First-principles data

compound; space group; system; method; remark; result
monoclinic AgZnGaSe3; Cm, #8; neutral Zn-on-Ga antisite defect, 36 atoms per supercell, pure elements as reference; DFT (LDA); doubtful: it includes the strain energy of another functional's geometry; defect formation energy 0.3 eV
C15 NbCr2; Fd-3m, #227; Sb dopant on a Nb site, 1/8 substitution; DFT-PBEsol; -; substitution energy 0.2 eV
tetragonal Ir3Rh5 (110) surface; P4/mmm, #123; 5.7 Å thick film; DFT-HSE06; -; work function 5.1 eV
tetragonal Sc2As (100) surface; P4/nmm, #129; 11.8 Å thick film; DFT-PBEsol; -; surface energy 1.3 J/m²
pyrochlore indium disilicate; -; Pb dopant on a Si site, 1/8 substitution; DFT-HSE06; -; "computed widest gap near the Fermi level 3.278 eV; computed gap between filled and empty levels 3.278 eV"
rhombohedral Ga2Al5Sb7; R3m, #160; neutral Al-site vacancy (site 4 of 5), supercell size: 42 atoms; DFT-HSE06; doubtful; computed widest gap near the Fermi level 0.399 eV
tetragonal W2CoPt4Cu; P4/mmm, #123; neutral Pt-on-W antisite defect (next to 4 Cu and 8 Pt), supercell size: 32 atoms; DFT-r2SCAN; -; "mean outward shift of the defect site's first shell of neighbours 0.033 Å; largest shift of a host atom 0.072 Å"
tetragonal SrCuAs; P4/nmm, #129; -; SevenNet-l3i5 (machine-learned potential); -; volume 22 Å³ per atom
monoclinic K2TeBr4I2 (001) surface; C2/m, #12; 6.4 Å thick film; DFT-r2SCAN; -; computed smallest direct gap 2.394 eV
monoclinic Ca2Cr3O8; C2/m, #12; neutral Ca-site vacancy, 26 atoms per supercell, pure elements as reference; r2SCAN+rVV10; doubtful: it includes the strain energy of another functional's geometry; defect formation energy 8.1 eV
monoclinic Ag4Si2TeSe5; Cm, #8; -; DFT-PBEsol; -; computed band gap 0.0 eV
Rh3Cu5; R-3m; neutral Cu vacancy (site 1 of 3), 32-atom cell; DFT-r2SCAN; -; "mean outward shift of the defect site's first shell of neighbours -0.026 Å; largest shift of a host atom 0.031 Å"
orthorhombic Cs2Cu2SSe (010) surface; Amm2, #38; 10.7 Å thick film; DFT-r2SCAN; -; ionization potential 2.1 eV
tetragonal CrIr (110) surface; P4/mmm, #123; 13.1 Å thick film; DFT-PBEsol; doubtful: the cells may be in different spin or electronic states, so their differences needn't come from the stated change; surface energy 3.4 J/m²
rhombohedral SrMg2Cu2Sn2; R-3m, #166; In dopant on a Mg site, 1/8 substitution; r2SCAN+D3(BJ); -; substitution energy 0.6 eV
Sc4TiAs5; -; (100) film, thickness ≈ 8 Å, indexed as {310} in the underlying cubic cell; DFT-HSE06; -; work function 4.0 eV
orthorhombic MgScGa; Pnma, #62; -; DFT-PBEsol; -; density of states within about 0.4 eV of the Fermi level 0.588 states/eV per atom
monoclinic LiSr2Fe2N3; C2/c, #15; -; DFT (LDA); -; computed gap between filled and empty levels 0.071 eV
Fe3Si; P63/mmc; (0001) surface, 8.1 Å film; DFT-HSE06; -; net moment 2.0 μB per atom
hexagonal CaPtAs (11-20) surface; P-6m2, #187; 10.5 Å thick film; DFT-r2SCAN; -; surface energy 1.1 J/m²
tetragonal MnFe9CoPt; P4mm, #99; Ag dopant on a Fe site (site 2 of 6), 1/18 substitution; DFT (LDA); doubtful; net spin moment of the cell 52.24 μB
tetragonal Fe4Pd4Ni5; I4/m, #87; -; AM05; -; net moment 1.2 μB per atom
cubic ZrIn6; Fm-3m, #225; neutral He at an interstitial site, supercell size: 28 atoms; DFT-HSE06; -; density of states within about 0.4 eV of the Fermi level 0.456 states/eV per atom
CoAg; P-3m1; (10-10) surface, 7.0 Å film; DFT-PBEsol; -; "density of states within about 0.2 eV of the Fermi level 0.920 states/eV per atom; spin polarisation near the Fermi level -65.46 %; largest spin moment on one atom 1.828 μB"
rhombohedral Sr4IrO6; R-3c, #167; Cl dopant on an O site, 8.33% Cl doping; AM05; -; "net spin moment of the cell 0.999 μB; largest spin moment on one atom 0.505 μB"
Bi3Te4; -; sheet; DFT-HSE06; -; work function 4.3 eV
trigonal HfTi3Al2; P-3m1, #164; Ga dopant on an Al site, 1/12 substitution; PET-MAD-S 1.6 (machine-learned potential); -; substitution energy -0.2 eV
Ta5Ga3; I4/mcm; (101) surface, 11.3 Å film; rev-vdW-DF2; -; density of states within about 0.2 eV of the Fermi level 0.844 states/eV per atom
tetragonal Ag4TiTe4; I-42m, #121; -; GAM; -; "onset of strong absorption (10 per μm) 1.450 eV; reflectance at 589 nm 35.00 %; refractive index at 589 nm 3.263; extinction coefficient at 589 nm 1.381; refractive index at 193 nm 1.523; extinction coefficient at 193 nm 1.817"
Pt2NiAl3; P-4m2; Zn substituting for Pt, 1 in 8; DFT-HSE06; -; density of states within about 0.4 eV of the Fermi level 0.381 states/eV per atom
rhombohedral Y2Rh3Ge; R-3m, #166; Ca dopant on an Y site, 1/8 substitution; rMS-RPBEl; -; density of states within about 0.4 eV of the Fermi level 0.534 states/eV per atom
triclinic In2SbAsS6Se2; P1, #1; -; vdW-DF-cx; doubtful: it includes the strain energy of another functional's geometry; energy of formation -0.2 eV per atom